1. otherwise H-terminated Si(110), reaction GeH4(g) → GeH3* + H* (dissociative adsorption) at two bonded surface atoms (bare Ge and bare Ge), 1.25 nm² cell: r2SCAN+rVV10 Ge-Ge bond length of the newly formed bond in the product 2.43 Å, new H-Ge bond length in the product 1.54 Å
2. Ge(110):H, reaction Ge2H6(g) + H* → GeH3* + GeH4(g) (exchange with a surface group; the molecule's Ge atom gives one of its own H atoms to the leaving group, and takes the surface's) at a surface Ge atom, 1.36 nm² cell: r2SCAN+rVV10 Ge-Ge bond length of the newly formed bond in the product 2.43 Å, new Ge-H bond length in the product 1.52 Å